Calculated properties

Ru₇Ta₃Ti₂ (space group P3̄m1, trigonal) was studied in r2SCAN (remark: doubtful: the cell and its end members may not have kept one structure), where its E_mix (ref. Ti₅Ru₇ and Ta₅Ru₇, both P3̄m1) equals 18.38 meV atom⁻¹. hexagonal SnTi₃ was studied in SevenNet-l3i5 (machine-learned potential), where its ΔH_f equals -0.35 eV per atom.